First-principles data

[GGA-PBE] RuNiGe2 in No. 4, (1 0 0) surface, 4.7-Å-thick slab: average DOS within approximately ±0.2 eV of the Fermi level = 0.505 states/eV per atom
[GFN1-xTB (tight binding)] Sn2GeSi5 in Pm: modulus of rigidity (Hill average) = 32.68 GPa, E_VRH = 86.17 GPa, frequency of the highest optical mode at Γ in the computed cell = 481.5 cm-1, enthalpy of mixing ΔH_mix from the Pm end members Sn3Si5 and Ge3Si5 = -71.21 meV/atom
[GGA-PBEsol] Au4PbSiP2Sb2 in No. 38 (remark: doubtful: the cell and its end members may not have kept one structure): enthalpy of mixing ΔH_mix from the Amm2 end members Au2PbPSb and Au2SiPSb = 42.24 meV/atom
[GGA-PBE] TiVO4 in No. 65, Vac_{O}× center (next to 2 Ti and 1 V), 24-atom supercell: average DOS within approximately ±0.4 eV of the Fermi level = 0.470 states/eV per atom, near-E_F spin polarization = 83.70 %, total magnetic moment per cell = 5.997 μ_B, largest local magnetic moment (spin contribution) = 1.400 μ_B